Computed values

O-vacancy defect near the interface of an amorphous Al2O3 film on amorphous InGa3Zn2O8, 0.7 Å into the amorphous Al2O3 from interface 1, total charge 0, reaction: the O vacancy + H2 → 2 H on its cations by HISS (remark: one path at one site in one model; the reactants have a lower arrangement; not checked against measurements) → EIS relative to neutral site + H2(g) 1.03 eV
O-vacancy defect near the interface of an amorphous Al2O3 film on amorphous In3GaZn2O8, 2.4 Å into the amorphous In3GaZn2O8 from interface 2, total charge 0, reaction: the O vacancy + H2 → 2 H on its cations by RPBE (remark: one path at one site in one model; not checked against measurements) → EIS relative to neutral site + H2(g) 0.88 eV, apparent activation energy relative to the separated neutral site and gas-phase H2 2.23 eV, energy change from the isolated neutral site and gaseous H2 to the final state 1.76 eV
regular silicon-silicon bond close to the Si(001)/nitrided SiO2 interface, 1.2 Å into the Si from interface 1, total charge 0, reaction: Si-Si + H2 → Si-H + H-Si by r2SCAN+rVV10 (remark: one path at one site in one model; not checked against measurements) → EIS relative to neutral site + H2(g) -0.07 eV, apparent activation energy relative to the separated neutral site and gas-phase H2 2.09 eV, energy change from the isolated neutral site and gaseous H2 to the final state 0.93 eV
O-vacancy defect near the interface of an amorphous HfO2 film on amorphous In3GaZn2O8, 2.8 Å into the amorphous In3GaZn2O8 from interface 2, total charge 0, reaction: the O vacancy + H2 → 2 H on its cations by HISS (remark: one path at one site in one model; not checked against measurements) → EIS relative to neutral site + H2(g) 0.59 eV, apparent activation energy relative to the separated neutral site and gas-phase H2 1.29 eV, energy change from the isolated neutral site and gaseous H2 to the final state 0.09 eV
an O vacancy near the interface of amorphous SiO2 on amorphous InGaZnO4 (model 2), 2.3 Å into the amorphous InGaZnO4 from interface 1, total charge 0, reaction: the O vacancy + H2 → 2 H on its cations by r²SCAN (remark: one path at one site in one model; not checked against measurements) → EIS relative to neutral site + H2(g) 0.34 eV, apparent activation energy relative to the separated neutral site and gas-phase H2 1.20 eV, energy change from the isolated neutral site and gaseous H2 to the final state -0.43 eV
a regular Hf-O bond near the interface of amorphous HfO2 on amorphous InGaZnO4, 1.5 Å into the amorphous HfO2 from interface 2, total charge 0, reaction: Hf-O + H2 → Hf-H + H-O by RPBE (remark: one path at one site in one model; not checked against measurements) → EIS relative to neutral site + H2(g) 1.95 eV, energy change from the isolated neutral site and gaseous H2 to the final state 2.31 eV
V_O near the interface of an amorphous Al2O3 layer on bixbyite In2O3(001), 2.5 Å into the bixbyite In2O3 from interface 2, total charge 0, reaction: the O vacancy + H2 → 2 H on its cations by RPBE (remark: one path at one site in one model; not checked against measurements) → EIS relative to neutral site + H2(g) 1.51 eV, apparent activation energy relative to the separated neutral site and gas-phase H2 2.01 eV, energy change from the isolated neutral site and gaseous H2 to the final state 0.96 eV
regular Hf-O bond near the interface of HfO2/nitrided SiO2 on Si(001), 1.1 Å into the amorphous SiO2 from interface 2, the first interface of SiO2 with HfO2, total charge 0, reaction: Hf-O + H2 → Hf-H + H-O by HSE06 (remark: one path at one site in one model; the bonds that change differ from those named; an end point may not be fully relaxed; not checked against measurements) → EIS relative to neutral site + H2(g) 0.13 eV, apparent activation energy relative to the separated neutral site and gas-phase H2 2.48 eV, energy change from the isolated neutral site and gaseous H2 to the final state 1.71 eV
an O vacancy near the interface of monoclinic HfO2(001) on amorphous SiO2, 2.2 Å into the amorphous SiO2 from interface 1, total charge 0, reaction: Si-Si + H2 → Si-H + H-Si by HISS (remark: one path at one site in one model; an end point may not be fully relaxed; may include a change elsewhere in the stack; not checked against measurements) → EIS relative to neutral site + H2(g) 0.02 eV
vacant oxygen site near the boundary between (11-20)-oriented ZnO and its amorphous Al2O3 overlayer, 0.5 Å into the ZnO from interface 1, total charge 0, reaction: the O vacancy + H2 → 2 H on its cations by HISS (remark: one path at one site in one model; the H2 is bound to the site; not checked against measurements) → EIS relative to neutral site + H2(g) 0.57 eV, apparent activation energy relative to the separated neutral site and gas-phase H2 1.35 eV, energy change from the isolated neutral site and gaseous H2 to the final state -0.24 eV
O-vacancy defect near the interface of an amorphous HfO2 film on amorphous Al2O3, 0.1 Å into the amorphous Al2O3 from interface 1, total charge 0, reaction: the O vacancy + H2 → 2 H on its cations by HSE06 (remark: one path at one site in one model; not checked against measurements) → EIS relative to neutral site + H2(g) -0.18 eV, energy change from the isolated neutral site and gaseous H2 to the final state -1.39 eV
a regular Ga-O bond near the interface of amorphous HfO2 on amorphous InGa3Zn2O8, 2.2 Å into the amorphous InGa3Zn2O8 from interface 1, total charge 0, reaction: Ga-O + H2 → Ga-H + H-O by HISS (remark: one path at one site in one model; the bonds that change differ from those named; not checked against measurements) → EIS relative to neutral site + H2(g) 0.34 eV, apparent activation energy relative to the separated neutral site and gas-phase H2 1.73 eV, energy change from the isolated neutral site and gaseous H2 to the final state 0.14 eV
regular Si-O bond near the interface of SiO2 on GaN(1-100), 1.3 Å into the amorphous SiO2 from interface 1, total charge 0, reaction: Si-O + H2 → Si-H + H-O by HISS (remark: one path at one site in one model; not checked against measurements) → EIS relative to neutral site + H2(g) 0.19 eV, apparent activation energy relative to the separated neutral site and gas-phase H2 3.31 eV, energy change from the isolated neutral site and gaseous H2 to the final state 1.76 eV
a regular Hf-O bond near the interface of amorphous HfO2 on amorphous InGaZn4O7, 0.9 Å into the amorphous HfO2 from interface 1, total charge 0, reaction: Hf-O + H2 → Hf-H + H-O by r2SCAN+rVV10 (remark: one path at one site in one model; an end point may not be fully relaxed; the path dips below its start; not checked against measurements) → EIS relative to neutral site + H2(g) 1.46 eV
regular germanium-germanium bond close to the Ge(001)/nitrided GeO2 interface, 1.1 Å into the Ge from interface 2, total charge 0, reaction: Ge-Ge + H2 → Ge-H + H-Ge by r2SCAN+rVV10 (remark: one path at one site in one model; not checked against measurements) → EIS relative to neutral site + H2(g) 0.18 eV, apparent activation energy relative to the separated neutral site and gas-phase H2 2.72 eV, energy change from the isolated neutral site and gaseous H2 to the final state 0.98 eV
regular C-C bond near the interface of SiO2 with the (0001) and (000-1) faces of 4H-SiC (model 4), 1.1 Å into the 4H-SiC from interface 1, the Si face, (0001), of 4H-SiC against SiO2, total charge 0, reaction: C-C + H2 → C-H + H-C by r²SCAN (remark: one path at one site in one model; not checked against measurements) → EIS relative to neutral site + H2(g) 0.14 eV, apparent activation energy relative to the separated neutral site and gas-phase H2 3.68 eV, energy change from the isolated neutral site and gaseous H2 to the final state 0.31 eV
near-interface sulfur vacancy in the hBN/monolayer MoS2 heterostructure, 1.5 Å into the monolayer MoS2 from interface 1, total charge 0, reaction: the S vacancy + H2 → 2 H on its cations by RPBE (remark: one path at one site in one model; may include a change elsewhere in the stack; not checked against measurements) → EIS relative to neutral site + H2(g) 0.78 eV, apparent activation energy relative to the separated neutral site and gas-phase H2 1.10 eV, energy change from the isolated neutral site and gaseous H2 to the final state 0.20 eV
regular zinc-oxygen bond near the interface of amorphous Al2O3 on amorphous InGaZn4O7, 0.2 Å into the amorphous Al2O3 from interface 1, total charge 0, reaction: Zn-O + H2 → Zn-H + H-O by r²SCAN (remark: one path at one site in one model; not checked against measurements) → EIS relative to neutral site + H2(g) 0.62 eV, apparent activation energy relative to the separated neutral site and gas-phase H2 2.26 eV, energy change from the isolated neutral site and gaseous H2 to the final state 1.90 eV
regular aluminum-oxygen bond near the interface of amorphous Al2O3 on amorphous InGaZnO4, 0.8 Å into the amorphous Al2O3 from interface 2, total charge 0, reaction: Al-O + H2 → Al-H + H-O by HISS (remark: one path at one site in one model; not checked against measurements) → EIS relative to neutral site + H2(g) 0.70 eV, apparent activation energy relative to the separated neutral site and gas-phase H2 1.39 eV